PBE0-D3(BJ) gives the gas-phase reaction Cr(CO)5(thf) → Cr(CO)4(thf) + CO (thf: tetrahydrofuran) (remark: this method missed its lab check) a bond dissociation enthalpy at 298 K of 143.2 kJ/mol and a reaction entropy at 298 K and 1 bar of 153 J/(mol K).